Formula  Space group  Functional  net magnetic moment μ [μB per atom]
Y2MnNi2Ge5  Ibam, orthorhombic  DFT-r2SCAN  0.00
ordered FeGa1.5Al2.5  P4/nmm, tetragonal  DFT-r2SCAN  0.00
Sc2MnFeRu2  Ama2, orthorhombic  DFT-r2SCAN  0.00
GaRhZrO5  Pbam, orthorhombic  r2SCAN+U  0.00